{"compound": "orthorhombic BaIrAl4", "space_group": "Pmma", "method": "PET-OMat-S (machine-learned potential)", "ΔH_f [eV/atom]": -0.5}
{"compound": "tetragonal SrCaCr2O8", "space_group": "I-4m2", "method": "r2SCAN", "ΔH_f [eV/atom]": -2.5}
{"compound": "monoclinic YNiAu", "space_group": "P2_1/c", "method": "r2SCAN", "ΔH_f [eV/atom]": -0.6}
{"compound": "trigonal BaMg2PNO8", "space_group": "P3", "method": "LDA", "ΔH_f [eV/atom]": -2.3}
{"compound": "monoclinic NbPt6Ni2", "space_group": "C2/m", "method": "r2SCAN+rVV10", "ΔH_f [eV/atom]": -0.3}
{"compound": "monoclinic Ba2CaB2Se6", "space_group": "C2/m", "method": "PBEsol", "ΔH_f [eV/atom]": -1.1}
{"compound": "tetragonal Sc8Fe2InGa5", "space_group": "I4/mmm", "method": "PET-OMat-S (machine-learned potential)", "ΔH_f [eV/atom]": -0.5}
{"compound": "orthorhombic ZrTi2N4", "space_group": "Cmcm", "method": "r2SCAN+D3(BJ)", "ΔH_f [eV/atom]": -1.8}
{"compound": "tetragonal Pt2AgZn2", "space_group": "P4/mbm", "method": "r2SCAN+SOC", "ΔH_f [eV/atom]": -0.4}
{"compound": "tetragonal LaZnSi", "space_group": "I4_1md", "method": "r2SCAN+SOC", "remark": "doubtful: it includes the strain energy of another functional's geometry", "ΔH_f [eV/atom]": -0.7}
{"compound": "rhombohedral Y2SnC", "space_group": "R-3m", "method": "PBEsol", "ΔH_f [eV/atom]": -0.6}
{"compound": "trigonal Nb4IrRhAl6", "space_group": "P-3m1", "method": "r2SCAN", "ΔH_f [eV/atom]": -0.7}
{"compound": "Sn2SiGe2", "space_group": "C2/m", "method": "OFR2", "remark": "doubtful: it includes the strain energy of another functional's geometry", "ΔH_f [eV/atom]": 0.2}
{"compound": "monoclinic Ca2Rh2SiGeN2", "space_group": "P2_1/m", "method": "HSE06", "ΔH_f [eV/atom]": -1.0}
{"compound": "monoclinic Hg2Zn5S6Se", "space_group": "Cm", "method": "HSE06", "ΔH_f [eV/atom]": -0.7}
{"compound": "tetragonal Na2HgSnSe4", "space_group": "I-4", "method": "LDA", "remark": "doubtful: it includes the strain energy of another functional's geometry", "ΔH_f [eV/atom]": -0.6}
{"compound": "orthorhombic Sr4In2Au6Sn3Ge5", "space_group": "Fmm2", "method": "HSE06", "ΔH_f [eV/atom]": -0.5}
{"compound": "Sc2Pd3PtZn3", "space_group": "Cm", "method": "r2SCAN", "ΔH_f [eV/atom]": -0.8}
{"compound": "Zn2TiO4", "space_group": "P4322", "lab value": "formation enthalpy = -1649.8 kJ/mol (tetragonal, 298 K)", "method": "BEEF-vdW", "remark": "doubtful: it includes the strain energy of another functional's geometry", "ΔH_f [eV/atom]": -2.1}
{"compound": "tetragonal MnRu5Al4", "space_group": "P4/mmm", "method": "r2SCAN", "remark": "doubtful: it includes the strain energy of another functional's geometry", "ΔH_f [eV/atom]": -0.6}
{"compound": "tetragonal TaRhAl2", "space_group": "P4/mmm", "method": "r2SCAN", "ΔH_f [eV/atom]": -0.7}
{"compound": "orthorhombic LaZnAl", "space_group": "Pnma", "method": "vdW-DF3-opt1", "remark": "doubtful: it includes the strain energy of another functional's geometry", "ΔH_f [eV/atom]": -0.5}
{"compound": "rhombohedral Sc3Fe8Ga", "space_group": "R3m", "method": "PET-OMat-S (machine-learned potential)", "ΔH_f [eV/atom]": -0.2}
{"compound": "tetragonal RbKZrCl6", "space_group": "I-4", "method": "PBEsol", "ΔH_f [eV/atom]": -2.0}